Crystal  Symmetry  Case  Functional  Remark  IP [eV]
sigma-Ni₂P₂O₇(010) slab  -  film thickness 9.8 Å  HSE06 hybrid DFT  not the ground state  8.20
ReWTaS₆  Cm, monoclinic  freestanding sheet, 1 ML  vdW-DF2  -  6.00
Mn₂GeI₆  P3̄1m, trigonal  freestanding sheet, number of layers: 2  rVV10  not the ground state  5.66
SnHf₂S₄Se₂  Cm, monoclinic  freestanding sheet, 1 ML  WC  doubtful  6.14